DFT results

r2SCAN+rVV10 gives C14H12ClN5 (P-1) a dE_g/dP of -73.2 meV/GPa, a theoretical volume deformation potential of the band gap aV of 0.86 eV, a theoretical logarithmic volume derivative of the minimum direct bandgap of 0.72 eV and a bulk modulus under hydrostatic loading of 11.7 GPa. r2SCAN gives La3GaCrS7 (P63) a dE_g/dP of 12.0 meV/GPa, a theoretical volume deformation potential of the band gap aV of -0.72 eV, a theoretical logarithmic volume derivative of the minimum direct bandgap of -0.80 eV, a logarithmic derivative of the magnetic moment with respect to volume of 0.11 and a bulk modulus under hydrostatic loading of 60.2 GPa. r2SCAN+rVV10 predicts that Tl(HF)2(AsF6)F2 (P2_1/c) has a dE_g/dP of 59.0 meV/GPa, a theoretical volume deformation potential of the band gap aV of -1.43 eV, a theoretical logarithmic volume derivative of the minimum direct bandgap of -1.43 eV and a bulk modulus under hydrostatic loading of 24.3 GPa. r2SCAN+rVV10 gives C10H24N2O4 (C2/m) a dE_g/dP of -31.0 meV/GPa, a theoretical volume deformation potential of the band gap aV of 0.31 eV, a theoretical logarithmic volume derivative of the minimum direct bandgap of 0.24 eV and a bulk modulus under hydrostatic loading of 10.1 GPa.